{"formula": "amorphous indium-zinc oxide (1:2 In:Zn)", "case": "H atom (of a hydroxyl; nearest O at 1.031 and 1.48 Å; its O has Zn at 1.92 Å (which has 4 O), Zn at 2.02 Å (4 O), In at 2.34 Å (6 O)) at interstitial H (charge +1; as a hydroxyl; nearest metals Zn at 2.3 Å, Zn at 2.4 Å, Zn at 2.5 Å, In at 2.6 Å and Zn at 2.7 Å)", "xc": "LAK on r2SCAN geometries", "remark": "such values missed their lab check, which had only other elements; a learned potential made the glass; includes a lasting rearrangement of the glass", "quadrupolar coupling C_Q(²H) [MHz]": 0.122, "quadrupole asymmetry parameter η": 0.03}
{"formula": "amorphous In-Ga-Zn oxide (In:Ga:Zn = 1:4:1)", "case": "O atom (neighbours Ga at 1.80 Å (which has 4 O), Ga at 1.92 Å (6 O), Ga at 1.93 Å (5 O)), defect-free, quenched sample 2, 1 eV broadening, energy scale calibrated to ZnO's measured peak", "xc": "LAK with a full core hole on r2SCAN geometries", "remark": "such values missed their lab check; a learned potential made the glass", "X-ray absorption onset E_onset at the O K edge (0.25 Mb criterion) [eV]": 532.77, "center of mass of the O K-edge XAS spectrum between 528 and 548 eV [eV]": 539.42, "X-ray absorption peak energy E_p (O K edge, 1st of 2 peaks) [eV]": 535.0, "hν at the 2nd of 2 O K-edge absorption maxima [eV]": 538.6}
{"formula": "NTi", "sg": "Fm-3m, cubic", "case": "ordered alloy with tungsten at a site fraction x = 1/8 on the titanium sublattice, neutral Ti7WN8 cell of symmetry Fm-3m, in tension along [100], other stresses relaxed", "xc": "DFT-r2SCAN", "E_strain at tensile strain ε = 1% [meV/atom]": 1.8, "E_strain at tensile strain ε = 2.5% [meV/atom]": 10.2, "E_strain at tensile strain ε = 5% [meV/atom]": 36.6, "E_strain at tensile strain ε = 7.5% [meV/atom]": 74.3, "E_strain at tensile strain ε = 10% [meV/atom]": 118.8, "E_strain at tensile strain ε = 12.5% [meV/atom]": 166.7}
{"formula": "otherwise clean 2×1 surface of fully strained Si0.5Ge0.5(001) on Si, in-plane strain −2.0%", "case": "reaction OH* → O* + H* (decomposition of an adsorbed fragment; the group's H moves to a surface Si atom that is two bonds from its site, and its O atom bonds to a surface Ge atom that is bonded to its site) at the two atoms of one dimer (Si-OH and Si-H), 2.36 nm² surface cell", "xc": "transition-state theory on RPBE//r2SCAN+rVV10", "remark": "r2SCAN+rVV10 missed its lab check on barriers; one random arrangement of the alloy", "log10 of the rate constant in s⁻¹ at 400 °C": 2.8, "log10 of the rate constant in s⁻¹ at 600 °C": 5.1, "log10 of the rate constant in s⁻¹ at 800 °C": 6.5, "log10 of the rate constant in s⁻¹ at 1000 °C": 7.5}